Computed values

CaCdAsH (No. 186); r²SCAN; average volume per atom 20.2 Å³ per atom
In3Ga3Sb2As2P2 (No. 8); PET-MAD-S 1.6 (machine-learned potential); formation energy -0.30 eV per atom
Al3PAs2 (No. 44), at 2 GPa; TASK; theoretical Eg^dir 2.488 eV
In2Al5As6Bi (R3m); r²SCAN; formation energy -0.43 eV per atom